DFT results

Task: estimate the ωB97M-V/SMD//B3LYP-D4 result for Si-Ge bond oxidation by H₂O₂ + HF in water (SiGe, cluster model SiH(GeH₃)(OH)-GeH₃) (nonconcerted oxidation, 3 additional explicit H₂O, 1 M preformed etchant complex) (remark: this method missed its lab check).
Answer: electronic energy of the reactant complex relative to the separated reactants -36.2 kJ/mol, electronic energy of the first transition state relative to the separated reactants (Si-O forms and 5 H transfers) 17.9 kJ/mol, electronic energy of the intermediate relative to the separated reactants (adduct) -9.3 kJ/mol, electronic energy of the second transition state relative to the separated reactants (Ge-O forms, Si-Ge breaks, O-O breaks and 3 H transfers) 37.7 kJ/mol and electronic energy of the product complex relative to the separated reactants -502.9 kJ/mol

Q: What does HSE06 hybrid DFT give for Si on La's site next to Zr on La's site in hexagonal La2O3 [P-3m1] (charge +1, spin 1/2, about Cs symmetry, nucleus: La with 7 O at 2.37 to 2.65 Å, 3.6 Å from the atom with the most spin, mean of 2 alike) (remark: hardly checked against measurements for such a metal; this charge is never the stable one; the isotropic part lacks core polarization)?
A: The isotropic ¹³⁹La hyperfine coupling a is 2.45 MHz and the axial ¹³⁹La hyperfine coupling b (A∥ = a + 2b) is 3.89 MHz.

Task: estimate the r²SCAN+rVV10 result for a KNbO₃(001) thin-film capacitor (polar tetragonal P4mm phase) with Co-terminated CoAl(001) electrodes at zero bias (short circuit) (16 cation planes thick, ending in NbO2 below and KO above, CsCl-type CoAl strained to fit the film, abrupt single-domain model, polarized toward the top interface, reached by spontaneous reversal from the opposite polarity, planes counted from the interface that the polarization points away from) (remark: not checked against measurements).
Answer: mean cation Bader charge in cation plane 7 2.86 e, mean cation Bader charge in cation plane 8 0.83 e, mean cation Bader charge in cation plane 9 2.86 e, mean cation Bader charge in cation plane 10 0.83 e, mean cation Bader charge in cation plane 11 2.86 e and mean cation Bader charge in cation plane 12 0.83 e

Task: estimate the DD-PBE0 on HSE06 geometries result for the Be-B pair (Be_Si–B_Si) in 4H-SiC [P6₃mc] (4H polytype, charge 0, spin 1/2, on the hexagonal site of Si and the hexagonal site of Si, about C1 symmetry, nucleus: B with 4 C at 1.60 to 1.91 Å, part of the defect, 3.54 Å from the atom with the most spin) (remark: the cell is far too small for this state).
Answer: isotropic ¹¹B hyperfine coupling a -2.75 MHz, axial ¹¹B hyperfine coupling b (A∥ = a + 2b) 0.51 MHz, quadrupole coupling eQVzz/h of ¹¹B 1.75 MHz and net spin on the atom (in its Voronoi cell) 0.003 electrons

Task: estimate the r²SCAN+rVV10//rev-vdW-DF2 result for the reaction Pt(CH3)2(CO)2(g) + 3 O3(g) → Pt(s) + 5/2 CO2(g) + 3 O2(g) + 3/2 CH4(g) (remark: this method missed its lab check, putting depositions too far uphill).
Answer: electronic reaction energy -14.06 eV, reaction free energy with each gas at 1 bar (200 °C) -15.62 eV, reaction free energy with each gas at 1 bar (300 °C) -15.95 eV and reaction free energy with each gas at 1 bar (400 °C) -16.28 eV

Q: What does RPBE//rev-vdW-DF2 give for cyclo[C(CHCO)CHCHCHCH]* → cyclo[C(CH)CHCHCHCH]* + CO* on the Rh(100) surface (remark: not checked against measurements)?
A: The reaction energy (each species adsorbed separately) is -0.74 eV.

Q: What does rev-vdW-DF2//r²SCAN+rVV10 give for the removal of one surface atom as CF(g) on initially bare diamond(100), with symmetric dimers (2×1), after adsorbing 4.0 HF per nm² (cell area 1.01 nm²) (remark: not checked against measurements; an upper bound; its electronic state is in doubt; r2SCAN+rVV10's magnetism here may be an artefact)?
A: The removal energy (at the easiest site found, with any ligands taken from the surface) is 8.70 eV.

Task: estimate the optB86b-vdW result for the AbbA BaC-stacked ZrSSe/GaSe heterobilayer with ZrSSe on top, ordered S-Zr-Se from the bottom (stacking listed bottom to top, anions in uppercase, layers strained to a common in-plane lattice constant) (remark: not checked against measurements).
Answer: electrostatic potential step (vacuum above minus below) -109.2 mV, interlayer shear mode of rigid layers 12.2 cm-1 and interlayer breathing mode of rigid layers 29.7 cm-1